crystal  space group  theory  result  experiment
hexagonal Cs$_{3}$MnTe$_{3}$  P6$_{3}$/m  DFT-PBE  formation energy -0.70 eV per atom  -
monoclinic BiMnO$_{3}$  P2$_{1}$/c  r²SCAN+U  largest atomic moment 3.99 μB; magnetisation 0.77 T; lead of parallel spins over the best other order 60 meV per magnetic atom  BiMnO3 (monoclinic perovskite, C2): ordered moment = 3.2 μB (for Mn, 20 K, neutron powder diffraction); BiMnO3 (phase not stated): saturation moment per atom = 0.72 μB (bulk, low temperature, per perovskite unit cell)
rhombohedral RbRhO$_{2}$  R$\bar{3}$m  DFT-PBE  computed least direct gap 1.57 eV  -
monoclinic Li$_{3}$RuO$_{4}$  P2/c  DFT-PBE  net magnetic moment 0.00 μB per atom  -
hexagonal NaSrP  P$\bar{6}$2m  r²SCANh  computed least direct gap 2.25 eV; density 3.10 g/cm³; energy above competing phases -84 meV/atom  -
rhombohedral Ti$_{5}$Mo$_{2}$C$_{3}$N$_{4}$  R3m  DFT-r2SCAN  volume 9.8 Å³ per atom  -
hexagonal Rb$_{2}$PaTaSe$_{6}$  P6$_{3}$mc  DFT-r2SCAN  net magnetic moment 0.00 μB per atom  -
hexagonal Zr$_{2}$V$_{3}$Ga  P6$_{3}$/mmc  DFT-r2SCAN  computed band gap 0.00 eV  -
orthorhombic Mg$_{4}$Ni$_{5}$Si$_{3}$  Amm2  DFT-r2SCAN  formation energy -0.43 eV per atom  -
tetragonal CsMgAs  P4/nmm  DFT-PBE  density 3.98 g/cm³; energy above competing phases -131 meV/atom; cohesive energy 2.39 eV/atom  -
trigonal ZrSn$_{2}$S$_{6}$  P$\bar{3}$1m  r²SCAN+rVV10  density 4.11 g/cm³; energy above competing phases 75 meV/atom; cohesive energy 4.36 eV/atom  -
HfBrCl2  Amm2  r²SCAN+rVV10  density 4.99 g/cm³; energy above competing phases 33 meV/atom; cohesive energy 4.54 eV/atom  -